Computed values

ε-NTa in P6̄2m | PW91 (remark: doubtful: it includes the strain energy of another functional's geometry) | heat of formation -1.42 eV atom⁻¹ [observed: NTa (phase not stated): formation enthalpy -252.4 kJ/mol (298 K)]
Ge₃Se₄Sn in P2₁/m | r²SCAN+rVV10 (remark: doubtful: it includes the strain energy of another functional's geometry) | heat of formation -0.23 eV atom⁻¹
Pt₂S₂Se₄Ti in Cm, ultrathin sheet, layer count 1 | PET-MAD-S 1.6+D3(BJ) (machine-learned potential) | heat of formation -0.65 eV atom⁻¹
Ag₂BiCs₄Sb in Amm2 | DFT (PBE) | heat of formation -0.38 eV atom⁻¹
MgCdS2 in P3m1 | DFT (PBE) | heat of formation -1.02 eV atom⁻¹
La4Hf3TiO14 in R-3m | DFT (PBE) (remark: doubtful: it includes the strain energy of another functional's geometry) | heat of formation -3.51 eV atom⁻¹
Hf₂SSe₂Te in P3m1 | optB88-vdW (remark: doubtful: it includes the strain energy of another functional's geometry) | heat of formation -1.36 eV atom⁻¹
1T-HfS2 in P-3m1 | PBE+D3(BJ) | heat of formation -1.70 eV atom⁻¹